Compound; Symmetry; Case; Functional; Remark; Result
Li3CuCl4; R3m; Te substituting for Cl (site 4 of 4), 1 in 16; r²SCAN; -; "a-axis lattice constant 3.871 Å; lattice parameter c 38.18 Å; average bond length at the dopant site (4 nearest neighbors) 2.567 Å; relative change in mean atomic volume 3.095 %"
ZnVO3; Cmcm; (010) surface, 15.2 Å film; r²SCAN; -; IP 5.74 eV
B2 ScPt; Pm-3m; -; TM; -; "near-Fermi-level density of states (DOS, window half-width ≈ 0.2 eV) 0.578 states/eV per atom; average Fermi velocity 7.728 10⁵ m/s"
Au3In2Sn; -; (010)-cut slab, with a thickness of about 8 Å, orientation given in the ordered crystal's own axes; r²SCAN; -; calculated VBM–CBM gap 0.00 eV
Cd2SnSiP4; I-4; -; HISS; -; electron effective mass m* 0.20 m_e
Au9AgIn2; P4/mmm, No. 123; Pd_Au (site 2 of 4), 1 of 18 replaced; WC; doubtful: it includes the strain energy of another functional's geometry; substitution energy E_sub -0.67 eV
HfSn2Se6; -; Ta_Hf in a sheet, 1 of 4 replaced; DFT-LDA; -; calculated energy of the lowest unoccupied state relative to the highest occupied state 0.000 eV
Ca2LaFeO6; R-3, No. 148; V_O⁰, 40-atom host supercell; GGA-PBEsol; not the ground state; "total magnetic moment per cell 12 μB; maximum local spin moment 2.881 μB"